Calculated properties

We ran r2SCAN ΔSCF on an Al atom (bonded to 6 O at 1.84 to 2.18 Å; 4.1 Å into the amorphous Al2O3 from the electrode's outer plane) in a stack of amorphous Al2O3 between TiN(001) electrodes (remark: atoms' shifts narrowly missed their lab check; one small model of the interface; the stack has a lower, rebuilt form; the oxide's binding energies are probably too high) and found that its Fermi-level-referenced Al 2p binding energy (calibrated with one measured line) is 76.58 eV.
We ran LAK ΔSCF on r2SCAN geometries on the mean line of the regular Al atoms inside the electrode in a stack of metal-insulator-metal stack (monoclinic HfO2(001), Ti3AlC(001) electrodes) (remark: one small model of the interface) and found that its Fermi-level-referenced Al 2p binding energy (calibrated with one measured line) is 72.11 eV.